HSE06+BSE predicts that AlSiO₃ (P3̄1m, #162) (+2% uniaxial strain along [1-100], other dimensions held) (remark: doubtful: the reference from which the result counts may be unsound) has a binding energy of the lowest direct exciton of 1.011 eV.